Formula  Symmetry  System  Theory  Remark  Result
SiO<sub>2</sub>(101) (α-cristobalite, 4.9 single silanols/nm²)  -  band of the torsion of OH bonded to Si (one mode per cell) at the reacting site before the step O-HfCl(OH)2* + H2O → O-Hf(OH)3* + HCl (earlier: HfCl4 binds at O-H and loses Cl as HCl, then H2O replaces the grafted group's Cl with OH, releasing HCl (twice)), simulation cell of 1.6 nm²  r²SCAN+rVV10  such values missed their lab check in r2SCAN+rVV10  vibrational frequency in the harmonic approximation 800 cm-1
GaN(10-10), with one NH2 on each top Ga and one H on each top N  -  band of the Hf-Cl stretch of Cl bonded to Hf (one mode per cell) at the reacting site after the step N-H* + HfCl4 → N-HfCl3* + HCl, 1.0 nm² cell  PBEsol  the product may have lower forms  vibrational frequency in the harmonic approximation 367 cm-1
otherwise H-covered Si(110)  -  band of the Si-H stretch of SiH2 bonded to Cl and Ge (the lower in wavenumber of 2 such; one mode per cell) at the reacting site after the step SiH2Cl2(g) → SiH2Cl* + Cl* (at two bonded surface atoms (bare Si and bare Ge)), 1.3 nm² cell  rev-vdW-DF2  the product may have lower forms  vibrational frequency in the harmonic approximation 2130 cm-1
β-Si3N4(10-10) with 4.5 NH2 and 4.5 NH per nm²  -  band of the symmetric N-H stretch of hydrogen-bonded NH2 bonded to Si (2 modes per cell) at the reacting site before the step N-H* + SiMe3(NMe2) → N-SiMe3* + HNMe2, 1.3 nm² cell  HSE06-D3(BJ)  such values missed their lab check in r2SCAN+rVV10  harmonic freq. (intensity-weighted avg.) 3471 cm-1
hydroxylated (0001) surface of hexagonal La<sub>2</sub>O<sub>3</sub> with 10.0 OH groups per square nanometer  -  band of the bend of OH bonded to three La (mixed with the antisymmetric La-O stretch of O bonded to Hf and three La; skeletal bend at La bonded to eight O; the 4th highest in wavenumber of 4 such; one mode per cell) at the reacting site before the step O-H* + O-HfCl3* → (O)2HfCl2* + HCl (earlier: HfCl4 binds at O-H and loses Cl as HCl), simulation cell of 1.2 nm²  r²SCAN+rVV10  such values missed their lab check in r2SCAN+rVV10; one of several forms of this termination; less sure, as it couples to atoms that were held  vibrational frequency in the harmonic approximation 423 cm-1
alpha-Al<sub>2</sub>O<sub>3</sub>  -  Y<sub>Al</sub>–C<sub>Al</sub> pair, charge +2, C1 symmetry, local vibrational mode: the 3rd highest of 3, mostly of atoms other than the defect's C  RPBE at r²SCAN's lattice  its lab check passed, but had no case like this  vibrational frequency in the harmonic approximation 1039 cm-1
a-HfO<sub>2</sub> with 6.7 surface OH sites per nm²  -  band of the bend of OH bonded to two Hf (the 2nd highest in wavenumber of 4 such; one mode per cell) at the reacting site before the step O-H* + HfCl4 → O-HfCl3* + HCl, simulation cell of 1.2 nm²  r²SCAN+rVV10  such values missed their lab check in r2SCAN+rVV10; one small patch, and a learned potential made the glass  vibrational frequency in the harmonic approximation 760 cm-1; ω<sub>harm</sub> (D in place of H) 616 cm-1
2H-WS2  P63/mmc  Cl on S's site next to interstitial H, 2H polytype, at the measured lattice, charge -1, Cs symmetry, local vibrational mode: the 3rd highest of 5  PBEsol  -  vibrational frequency in the harmonic approximation 813 cm-1
(111)-oriented bixbyite In<sub>2</sub>O<sub>3</sub> with a hydroxylated surface (bridging OH: 3.4 nm⁻²)  -  band of the O-H stretch of hydrogen-bonded OH bonded to three In (one mode per cell) at the reacting site after the step O-H* + HfCl4 → O-HfCl3* + HCl, simulation cell of 1.8 nm²  r²SCAN+rVV10  such values missed their lab check in r2SCAN+rVV10; the product may have lower forms  vibrational frequency in the harmonic approximation 3561 cm-1; ω<sub>harm</sub> (D in place of H) 2594 cm-1
amorphous InGaZnO4 with 6.9 OH per nm²  -  band of the bend of OH bonded to Ga and Hf (the higher in wavenumber of 2 such; one mode per cell) at the reacting site after the step O-H* + HfCl4 → O-HfCl3* + HCl, 1.2 nm² cell  r²SCAN+rVV10  such values missed their lab check in r2SCAN+rVV10; one small patch, and a learned potential made the glass; the product may have lower forms  vibrational frequency in the harmonic approximation 884 cm-1; ω<sub>harm</sub> (D in place of H) 695 cm-1
bare Ru(0001)  -  band of the O-C stretch of CH2 bonded to O and Ru (mixed with the wag of CH2 bonded to O and Ru; one mode per cell) at the reacting site after the step OMe* → H2C=O* + H* (earlier: OMe is adsorbed alone), 1.0 nm² cell  rev-vdW-DF2  such values missed their lab check in r2SCAN+rVV10; the product may have lower forms  vibrational frequency in the harmonic approximation 902 cm-1
bare molybdenum (110) substrate  -  band of the symmetric Mo-C stretch of C bonded to three Mo and O (one mode per cell) at the reacting site after the step W(CO)6 → W(CO)5* + CO*, simulation cell of 1.1 nm²  PBEsol  such values missed their lab check in r2SCAN+rVV10; the product may have lower forms  vibrational frequency in the harmonic approximation 530 cm-1
bixbyite Y<sub>2</sub>O<sub>3</sub>  -  Si<sub>Y</sub>–F<sub>O</sub> pair, charge +2, C1 symmetry, local vibrational mode: the highest of 4, mainly a stretch of O-Si  PBEsol at r²SCAN's lattice  its lab check passed, but had no case like this  vibrational frequency in the harmonic approximation 762 cm-1
Ge(100)-(2×1):H,SH (one of each per dimer, SH at the same end of every dimer in a row)  -  band of the umbrella of CH3 bonded to Si (3 modes per cell) at the reacting site after the step S-H* + SiMe3(NMe2) → S-SiMe3* + HNMe2, simulation cell of 1.3 nm²  PBEsol  the product may have lower forms  harmonic freq. (intensity-weighted avg.) 1205 cm-1
bare MgO(100)  -  band of the antisymmetric deformation of CH3 bonded to N (mixed with the antisymmetric deformation of CH3 bonded to Si; 4 modes per cell) at the reacting site after the step SiMe3(NMe2) → SiMe3* + NMe2*, 1.4 nm² cell  r²SCAN+rVV10  such values missed their lab check in r2SCAN+rVV10; the product may have lower forms  harmonic freq. (intensity-weighted avg.) 1493 cm-1; ω<sub>harm</sub> (D in place of H) 1077 cm-1
4H-SiC  -  defect pair of a vanadium-on-Si substitution and a P-on-Si substitution, 4H polytype, charge +1, C1 symmetry, local vibrational mode: the only one, mostly of atoms other than the defect's P, in a phonon gap  PBEsol at r²SCAN's lattice  its lab check passed, but had no case like this  vibrational frequency in the harmonic approximation 676 cm-1